{"formula": "AlInSb2", "sg": "F-43m", "xc": "DFT-PBEsol", "energy per atom referenced to the P-4m2 atomic arrangement [meV/atom]": 6.357}
{"formula": "CdHgTe2", "sg": "R3m", "xc": "PBEsol0", "remark": "doubtful: it includes the strain energy of another functional's geometry", "energy per atom referenced to the P-4m2 atomic arrangement [meV/atom]": -0.746}
{"formula": "AlGaSb2", "sg": "R3m", "xc": "PET-OMAD-S (machine-learned potential)", "energy per atom referenced to the P-4m2 atomic arrangement [meV/atom]": -1.014}
{"formula": "AlGaN2", "sg": "F-43m", "xc": "DFT-PBEsol", "remark": "doubtful: it includes the strain energy of another functional's geometry", "energy per atom referenced to the P-4m2 atomic arrangement [meV/atom]": 3.470}